compound  case  theory  remark  result
adsorbate-free Ag(111) surface  ordered monolayer of the phosphonic acid C6H7O3P (R-PO(OH)2 → RPO3H* + ½ H2, R = phenyl), 4.63 molecules per nm², 2 per cell  r²SCAN+rVV10 on rev-vdW-DF2 geometries  this kind of calculation missed its lab check; such changes were mostly too negative  change in work function on coating -0.74 eV
bare (110)-oriented RuAl surface  ordered monolayer of the phosphonic acid C6H7O3P (R-PO(OH)2 → RPO3* + H2, R = phenyl), 3.19 molecules per nm², 2 per cell  rev-vdW-DF2  this kind of calculation missed its lab check; r2SCAN+rVV10's magnetism here may be an artefact; such changes were mostly too negative; the molecules pull a cation off the surface, and may etch it  change in work function on coating -1.55 eV
adsorbate-free Cu(100) surface  ordered monolayer of the phosphonic acid C6H6F9O3P (R-PO(OH)2 → RPO3H* + ½ H2, R = 1H,1H,2H,2H-perfluorohexyl), 2.63 molecules per nm², 1 per cell  r²SCAN+rVV10 on rev-vdW-DF2 geometries  this kind of calculation missed its lab check; such changes were mostly too negative  change in work function on coating -0.71 eV
adsorbate-free Pt(111) surface  ordered monolayer of the amine C6H7N (R-NH2 → RNH2*, R = phenyl), 3.75 molecules per nm², 1 per cell  BEEF-vdW on rev-vdW-DF2 geometries  this kind of calculation missed its lab check; such changes were mostly too negative  change in work function on coating -2.57 eV
bare m-ZrO2(001) surface  ordered monolayer of the carboxylic acid C19H38O2 (R-COOH → RCOO* + H*, R = octadecyl, H* on a surface anion), 3.73 molecules per nm², 1 per cell  BEEF-vdW on rev-vdW-DF2 geometries  this kind of calculation missed its lab check; such changes were mostly too negative; the surface may rebuild to a lower form; includes a rearrangement of the surface  change in work function on coating (the step in the vacuum level, with no band bending) -1.46 eV
adsorbate-free Rh(111) surface  ordered monolayer of the thiol C12H10S (R-SH → RS* + ½ H2, R = biphenyl-4-yl), 3.22 molecules per nm², 1 per cell  rev-vdW-DF2  this kind of calculation missed its lab check; such changes were mostly too negative  change in work function on coating -1.54 eV
adsorbate-free Au(111) surface  ordered monolayer of the phosphonic acid C7H9O3P (R-PO(OH)2 → RPO3H* + ½ H2, R = benzyl), 4.58 molecules per nm², 2 per cell  r²SCAN+rVV10 on rev-vdW-DF2 geometries  this kind of calculation missed its lab check; such changes were mostly too negative; without the herringbone reconstruction  change in work function on coating -0.10 eV
pristine anatase TiO2(101)  ordered monolayer of C6H6O (R-OH → RO* + H*, R = phenyl, H* on a surface anion), 5.17 molecules per nm², 2 per cell  rev-vdW-DF2  this kind of calculation missed its lab check; such changes were mostly too negative  change in work function on coating (the step in the vacuum level, with no band bending) -1.68 eV